1. Pd2NpGe2 (I4/mmm): BEEF-vdW ΔE_f -0.52 eV/atom